Within GGA-PBEsol, interstitial Cr in monoclinic HfO2 (P21/c) (in the lowest form on its migration path) (remark: a rival form or path lies close; not checked against measurements) is found to have an Ω_rel for q = +3 with E_F at the valence-band maximum of 6.0 Å³ and a relaxation volume of the defect with charge +3, electron chemical potential at the CBM of 10.5 Å³.
Within r²SCAN, a Zn atom (bonded to 5 O; 3.20 Å from the defect) at interstitial H (charge -1; as a hydroxyl; nearest metals In at 2.5 Å, In at 2.7 Å, Ga at 2.9 Å, In at 3.0 Å and Ga at 3.0 Å) in amorphous InGaZnO4 of low density (5.53 g/cm³) (remark: such values missed their lab check; a learned potential made the glass; it may ionize in a larger cell; metals trap two of the electrons, and in HSE06 such forms are almost never as stable as charge +1) is found to have a ⁶⁷Zn C_Q of 16.1 MHz and an asymmetry parameter η of the electric field gradient tensor of 0.58.
An In atom (neighbours O at 2.14, 2.20, 2.21, 2.29 and 2.34 Å; H at 1.81 Å; nearest metal Zn at 2.96 Å; 1.81 Å from the defect) at interstitial H (charge -1; as H on metal; nearest metals In at 1.8 Å, In at 2.3 Å, In at 2.4 Å, Zn at 2.7 Å and In at 3.4 Å) in amorphous In-Ga-Zn-O (In:Ga:Zn = 5:1:3) was studied in LAK on r²SCAN geometries (remark: such values missed their lab check, which had only other elements; a learned potential made the glass; usually not the lowest form at this charge; includes a lasting rearrangement of the glass; the sign means little, as η is near 1), where its ¹¹⁵In quadrupole coupling C_Q (eQV_zz/h) equals 205 MHz and its asymmetry parameter η of the electric field gradient tensor equals 0.92.
An O atom (in Cl3HMoO; bonded to H and Mo; accepting an H bond from O) of the adsorbed product of the step O-MoCl4* + H2O → O-MoCl3(OH)* + HCl (earlier: MoCl5 binds at O-H and loses Cl as HCl) on hydroxylated α-Al2O3 (0001) facet with bridge-bonded OH at a surface concentration of 15.3/nm² (areal coverage of 0.73 per square nanometer) was studied in PBEsol ΔSCF on r²SCAN+rVV10 geometries (remark: not checked against measurements; the product may have lower forms), where its XPS chemical shift of O 1s vs. O bonded to 2 H in H2O(g) equals -4.18 eV.